When a C atom (in C9H24N3Zr; bonded to 2 H, N and C; one of 3 alike) of the adsorbed product of the step O-H* + Zr(NEtMe)4 → O-Zr(NEtMe)3* + HNEtMe on hydroxylated monoclinic ZrO₂(001) surface (7.5 bridging OH/nm²) (coverage 0.93 × 10¹⁴ cm⁻²) is calculated with HSE06 ΔSCF on r2SCAN+rVV10 geometries (remark: not checked against measurements; the product may have lower forms), the C 1s BE shift vs. the C bonded to C, N and 2 H in tetrakis(ethylmethylamino)zirconium vapour is -0.32 eV.

We ran HSE06 ΔSCF on r2SCAN+rVV10 geometries on a C atom (bonded to 2 H and 2 C) of intact adsorbed EtCOOH on fluorinated monoclinic HfO₂(1̄11) with a surface F density of 18.3 × 10¹⁴ cm⁻² (coverage 0.76 × 10¹⁴ cm⁻²) (remark: not checked against measurements; the surface is metastable, as it has a lower form; a bond of the surface opens) and found that its core-level C 1s binding-energy shift (relative to C bonded to 2 H and 2 C in gaseous EtCOOH) is 0.29 eV.

When the (As_Ga + C_As) complex in AsGa (charge +1, atom: C with 1 As at 2.01 Å and 3 Ga at 2.12 Å, part of the defect) is calculated with r2SCAN ΔSCF (remark: such values missed their lab check; one k-point can split like atoms by about 0.3 eV), the C 1s core-level shift with respect to C_As in the -1 charge state is 1.31 eV, the initial-state component of the C 1s XPS chemical shift, referenced to carbon substituting for arsenic in the -1 charge state is 1.38 eV and the C 1s XPS shift due to final-state effects (referenced to carbon substituting for arsenic in the -1 charge state) is -0.07 eV.

We ran r2SCAN ΔSCF on r2SCAN+rVV10 geometries on a C atom (in C12H33N4Zr; bonded to 3 H and C; one of 4 alike) of reacted Zr(NEtMe)4 (turned into C12H33N4Zr (with H from the slab, on Ga and O)) on a-InGaZnO₄ (6.9 OH/nm²) (coverage 0.43 × 10¹⁴ cm⁻²) (remark: not checked against measurements; one small patch, and a learned potential made the glass; the surface is metastable, as it has a lower form; other products may be lower) and found that its C 1s binding energy shift vs. C bonded to 3 H and C in gas-phase TEMAZ is -0.53 eV, its initial-state part of the C 1s shift (relative to C bonded to 3 H and C in gaseous Zr(NEtMe)4) is 0.17 eV and its final-state (screening) part of the C 1s shift (relative to C bonded to 3 H and C in gaseous Zr(NEtMe)4) is -0.70 eV.

We ran PBEsol ΔSCF on r2SCAN+rVV10 geometries on a C atom (in C8H13Pt; bonded to 3 C and Pt) of the adsorbed product of the step Pt(MeCp)Me3 → Pt(MeCp)Me2* + Me* on pristine rhodium (111) substrate (coverage 1.01 × 10¹⁴ cm⁻²) (remark: not checked against measurements; the product may have lower forms; a charge-transfer final state, so the main line may lie higher) and found that its core-level C 1s binding-energy shift (relative to C bonded to 3 C and Pt in gaseous Pt(MeCp)Me3, after adding the adsorbate-free surface's work function) is -1.30 eV.

We ran RPBE ΔSCF on r2SCAN+rVV10 geometries on a C atom (in a molecule with no bond to the surface; bonded to 2 H, N and C; one of 2 alike) of intact adsorbed SiMe3(NEt2) on Ru(0001) slab with H adatoms in threefold fcc sites at full monolayer coverage (coverage 0.99 × 10¹⁴ cm⁻²) (remark: not checked against measurements; at best metastable, as a reacted form is lower) and found that its core-level C 1s binding-energy shift (relative to C bonded to 2 H, N and C in gaseous SiMe3(NEt2), after adding the adsorbate-free surface's work function) is -1.35 eV.

We ran HSE06 ΔSCF on r2SCAN+rVV10 geometries on a C atom (in C10H10LaO3; bonded to H, 2 C and La; C-C 1.42 to 1.51 Å, C-La 2.68 Å) of the adsorbed product of the step O-La(C5H5)2* + O3 → O-La(C5H5)(C5H5O3)* (earlier: LaCp3 binds at O-H and loses Cp as CpH) on α-cristobalite SiO2(101) with 4.9 single silanols per nm² (coverage 0.61 per nm²) (remark: not checked against measurements; the product may have lower forms) and found that its core-level C 1s binding-energy shift (relative to C bonded to H, 2 C and La in gaseous LaCp3) is -1.15 eV.

We ran PBEsol ΔSCF on r2SCAN+rVV10 geometries on a C atom (bonded to H and 2 C, and to Ir of the surface; one of 2 alike) of intact adsorbed Pt(MeCp)Me3 on pristine iridium (111) substrate (coverage 0.98 × 10¹⁴ cm⁻²) (remark: not checked against measurements) and found that its core-level C 1s binding-energy shift (relative to C bonded to H, 2 C and Pt in gaseous Pt(MeCp)Me3, a mean over 2 such atoms, after adding the adsorbate-free surface's work function) is -0.58 eV.

When a C atom (in a molecule with no bond to the surface; bonded to 3 H and N; one of 3 alike) of intact adsorbed NMe3 on Si(100)-2×1 surface saturated with H–Si–Si–OH dimers, all oriented the same way within a row (coverage 0.85 × 10¹⁴ cm⁻²) is calculated with HSE06 ΔSCF on r2SCAN+rVV10 geometries (remark: not checked against measurements; the surface is metastable, as it has a lower form), the core-level C 1s binding-energy shift (relative to C bonded to 3 H and N in gaseous NMe3) is -0.59 eV.

We ran HSE06 ΔSCF on r2SCAN+rVV10 geometries on a C atom (in a molecule with no bond to the surface; bonded to 3 H and C; one of 3 alike) of intact adsorbed (2,4-dimethylpentadienyl)(ethylcyclopentadienyl)ruthenium on hydroxylated α-Al2O3(0001), with 15.3 bridging OH per nm² (coverage 0.73 per nm²) (remark: not checked against measurements) and found that its core-level C 1s binding-energy shift (relative to C bonded to 3 H and C in gaseous Ru(EtCp)(dmpd), C-C 1.50 Å) is -0.66 eV.

When a C atom (bonded to 3 H and Al) of intact adsorbed AlMe on pristine copper (111) substrate (coverage 1.14 × 10¹⁴ cm⁻²) is calculated with PBEsol ΔSCF on r2SCAN+rVV10 geometries (remark: not checked against measurements; the hole is probably overscreened in this small cell), the core-level C 1s binding-energy shift (relative to C bonded to 3 H and Al in gaseous AlMe, after adding the adsorbate-free surface's work function) is -0.79 eV.

We ran HSE06 ΔSCF on r2SCAN+rVV10 geometries on a C atom (bonded to 3 F and C; one of 2 alike) of intact adsorbed hexafluoroacetylacetone (enol) on bare (0001) face of beta-Si₃N₄ (coverage 0.67 × 10¹⁴ cm⁻²) (remark: not checked against measurements; the surface is metastable, as it has a lower form; at best metastable, as a reacted form is lower) and found that its C 1s chemical shift relative to C bonded to 3 F and C in gas-phase Hhfac, mean of 2 such atoms is -1.37 eV.

When a C atom (in C5H12AlO; bonded to 3 H and C, and to Ta of the surface) of reacted AlMe2(OiPr) (split into C5H12AlO (on Ta) and H (on Ta)) on pristine tantalum (110) substrate (coverage 0.81 × 10¹⁴ cm⁻²) is calculated with r2SCAN ΔSCF on r2SCAN+rVV10 geometries (remark: not checked against measurements; other products may be lower), the core-level C 1s binding-energy shift (relative to C bonded to 3 H and C in gaseous AlMe2(OiPr), after adding the adsorbate-free surface's work function) is -0.72 eV, the initial-state part of the C 1s shift (relative to C bonded to 3 H and C in gaseous AlMe2(OiPr), after adding the adsorbate-free surface's work function) is 2.22 eV and the final-state (screening) part of the C 1s shift (relative to C bonded to 3 H and C in gaseous AlMe2(OiPr), after adding the adsorbate-free surface's work function) is -2.94 eV.

We ran r2SCAN ΔSCF on r2SCAN+rVV10 geometries on a C atom (in CHO2; bonded to H and 2 O) of the adsorbed product of the step OH* + HCOOH → O2CH* + H2O on hydroxylated anatase TiO₂ (001) facet with 4.7 singly coordinated OH groups per nm² (coverage 0.78 × 10¹⁴ cm⁻²) (remark: not checked against measurements; the real surface's full reconstruction is left out; the product may have lower forms; less sure, as electrons probably drifted into a level that the hole pulls down) and found that its C 1s core-level shift relative to C bonded to H and 2 O in gas-phase HCOOH is -1.03 eV and its screening contribution to the C 1s CLS with respect to C bonded to H and 2 O in HCOOH(g) is -2.26 eV.

We ran r2SCAN ΔSCF on r2SCAN+rVV10 geometries on a C atom (in C2H6In; bonded to 3 H and In; one of 2 alike) of the adsorbed product of the step InMe3 → InMe2* + Me* on W(110) slab with a p(2×1) array of O adatoms in threefold-coordinated hollows (½ monolayer) (coverage 0.88 × 10¹⁴ cm⁻²) (remark: not checked against measurements; the product may have lower forms) and found that its C 1s CLS (ref.: C bonded to 3 H and In in InMe3 gas, WF of adsorbate-free surface added) is -1.11 eV, its initial-state part of the C 1s shift (relative to C bonded to 3 H and In in gaseous InMe3, after adding the adsorbate-free surface's work function) is 1.01 eV and its final-state (screening) part of the C 1s shift (relative to C bonded to 3 H and In in gaseous InMe3, after adding the adsorbate-free surface's work function) is -2.12 eV.

When a C atom (bonded to O and 2 C, and to Pd of the surface; C-O 1.32 Å, C-C 1.46 to 1.51 Å, C-surface Pd 2.19 Å) of intact adsorbed acetylacetone (enol) on pristine palladium (111) substrate (coverage 0.95 × 10¹⁴ cm⁻²) is calculated with PBEsol ΔSCF on r2SCAN+rVV10 geometries (remark: not checked against measurements), the core-level C 1s binding-energy shift (relative to C bonded to O and 2 C in gaseous Hacac, 1.25, 1.43 and 1.50 Å from its heavy neighbours, after adding the adsorbate-free surface's work function) is -1.85 eV.

When a C atom (in C9H24HfN3; bonded to 2 H, N and C; one of 3 alike) of the adsorbed product of the step O-H* + Hf(NEtMe)4 → O-Hf(NEtMe)3* + HNEtMe on hydroxylated wurtzite ZnO(10-10), with 3.0 terminal OH, 3.0 bridging OH and 3.0 H2O per nm² (coverage 0.75 per nm²) is calculated with r2SCAN ΔSCF on r2SCAN+rVV10 geometries (remark: not checked against measurements; the product may have lower forms), the XPS chemical shift of C 1s vs. C bonded to 2 H, N and C in Hf(NEtMe)4(g) is -0.75 eV, the C 1s ΔBE (initial state) relative to C bonded to N, C and 2 H in gaseous tetrakis(ethylmethylamino)hafnium is 0.02 eV and the ΔBE_FS of C 1s relative to C bonded to 2 H, N and C in gaseous Hf(NEtMe)4 is -0.77 eV.

We ran RPBE ΔSCF on r2SCAN+rVV10 geometries on a C atom (bonded to 3 H and B) of intact adsorbed BMe3 on clean (100) surface of TiN (coverage 0.86 × 10¹⁴ cm⁻²) (remark: not checked against measurements; the hole is probably overscreened in this small cell) and found that its core-level C 1s binding-energy shift (relative to C bonded to 3 H and B in gaseous BMe3, after adding the adsorbate-free surface's work function) is -2.57 eV.

When a C atom (in C6H17N2OZr; bonded to 2 H, N and C; one of 2 alike) of the adsorbed product of the step O-Zr(NEtMe)3* + H2O → O-Zr(NEtMe)2(OH)* + HNEtMe (earlier: Zr(NEtMe)4 binds at O-H and loses NEtMe as HNEtMe) on hydroxylated h-La₂O₃(0001) with 10.0 OH nm⁻² (coverage 0.83 × 10¹⁴ cm⁻²) is calculated with r2SCAN ΔSCF on r2SCAN+rVV10 geometries (remark: not checked against measurements; one of several forms of this termination; the surface is metastable, as it has a lower form; the product may have lower forms; a little less sure, as it converged slowly), the C 1s BE shift vs. the C bonded to C, N and 2 H in tetrakis(ethylmethylamino)zirconium vapour is -1.31 eV and the final-state (screening) part of the C 1s shift (relative to C bonded to 2 H, N and C in gaseous Zr(NEtMe)4) is -0.87 eV.

We ran PBEsol ΔSCF on r2SCAN+rVV10 geometries on a C atom (bonded to 3 H and N; one of 8 alike) of intact adsorbed Hf(NMe2)4 on unpassivated germanium (100) in the p(2×2) tilted-dimer structure (coverage 0.78 × 10¹⁴ cm⁻²) (remark: not checked against measurements) and found that its C 1s core-level shift (CLS) vs. C bonded to 3 H and N in gas-phase TDMAH, averaged over 8 such atoms is -0.03 eV.

We ran r2SCAN ΔSCF on a vacancy of Si next to interstitial F in 4H-SiC (space group P63mc) (4H polytype, charge -3, on the Si site with 4 C at 1.88 to 1.89 Å, atom: C with 3 Si at 1.76 to 1.77 Å, 2.5 Å from the defect) (remark: such values missed their lab check) and found that its C 1s core-level shift relative to the same site in the perfect crystal is -3.16 eV, its C 1s XPS chemical shift vs. the mean of all carbon sites in the defect-free crystal is -3.19 eV, its initial-state term of ΔE_B(C 1s) (defective minus perfect crystal, same site) is -2.96 eV and its final-state term of the C 1s CLS (referenced to the equivalent site in the defect-free bulk) is -0.20 eV.

When a C atom (bonded to 3 F and C; one of 2 alike) of intact adsorbed hexafluoroacetylacetone (enol) on clean (110) surface of RuAl (coverage 1.00 × 10¹⁴ cm⁻²) is calculated with r2SCAN ΔSCF on r2SCAN+rVV10 geometries (remark: not checked against measurements), the core-level C 1s binding-energy shift (relative to C bonded to 3 F and C in gaseous Hhfac, a mean over 2 such atoms, after adding the adsorbate-free surface's work function) is -2.65 eV, the initial-state part of the C 1s shift (relative to C bonded to 3 F and C in gaseous Hhfac, a mean over 2 such atoms, after adding the adsorbate-free surface's work function) is -0.42 eV and the final-state (screening) part of the C 1s shift (relative to C bonded to 3 F and C in gaseous Hhfac, a mean over 2 such atoms, after adding the adsorbate-free surface's work function) is -2.23 eV.

We ran HSE06 ΔSCF on r2SCAN+rVV10 geometries on a C atom (in C3H9Si; bonded to 3 H and Si, and to Y of the surface) of reacted SiMe3Cl (split into C3H9Si (on O and Y) and Cl (on Y)) on bare bixbyite Y2O3(111) (coverage 0.52 per nm²) (remark: not checked against measurements; other products may be lower) and found that its C 1s CLS (ref.: C bonded to 3 H and 1 Si in gas-phase TMSCl) is -0.49 eV.

We ran r2SCAN ΔSCF on r2SCAN+rVV10 geometries on a C atom (bonded to 2 H and C, and to Ge of the surface) of intact adsorbed C2H4 on (100)-oriented Si₀.₅Ge₀.₅ with a bare surface (tilted dimers, p(2×2) superstructure) (coverage 0.82 × 10¹⁴ cm⁻²) (remark: not checked against measurements; one random arrangement of the alloy) and found that its C 1s BE shift (reference: C attached to C and 2 H in C₂H₄ vapor) is -2.05 eV, its initial-state contribution to the C 1s core-level shift relative to C bonded to 2 H and C in gas-phase C₂H₄ is 0.88 eV and its C 1s final-state shift vs. C with 2 H and one C as nearest neighbors in C₂H₄ vapor is -2.93 eV.